Computed values

Formula; Space group; Case; Functional; Result
tetragonal Rb2Y9Se9; I4/mmm; -; r2SCAN meta-GGA; mean atomic volume 29 A^3/atom
LiMnMo2O8; P-1; -; r2SCAN+U; net magnetization 0.0 μB/atom
NbCo2Zn; Fm-3m; -; r2SCAN+rVV10; "max. atomic moment 1.35 μ_B; spontaneous magnetization 0.00 T; magnitude of the spin polarization at the Fermi level 0.0 %; E(lowest non-FM order) − E(FM) -90 meV per magnetic atom"
tetragonal Sr2MnO2Cl2; I4/mmm; -; r2SCAN+rVV10; "mass density 4.33 g/cm³; energy above the lowest-energy combination of other phases 16 meV/atom; E_coh 4.95 eV atom⁻¹"
tetragonal CsSn; I4_1/a; -; r2SCAN meta-GGA; "mass density 3.80 g/cm³; energy above the lowest-energy combination of other phases 60 meV/atom; E_coh 2.33 eV atom⁻¹"
orthorhombic SrCu2O3; Cmmm; double counting: following, kelvin: 600; PBEsol+DMFT at 600 K; relative spectral weight of the magnetic ions at the poorer edge of that gap 61 %
tetragonal NaLi2BN2; P-42_1m; -; r2SCAN meta-GGA; enthalpy of formation -0.8 eV atom⁻¹
orthorhombic lithium metaphosphate; Pbcm; -; HSE06 hybrid DFT; calculated energy gap 7.9 eV
Cs3LuAl2O6; Fdd2; -; HSE06 hybrid DFT; mean atomic volume 19 A^3/atom
orthorhombic Rb3FeCl5; Cmcm; -; r2SCAN+rVV10; calculated energy gap 0.4 eV
rhombohedral LiLu2NbO6; R3; -; HSE06 hybrid DFT; calculated energy gap 5.7 eV
cubic RbRuBr3; Pm-3m; -; r2SCAN+rVV10; mean atomic volume 28 A^3/atom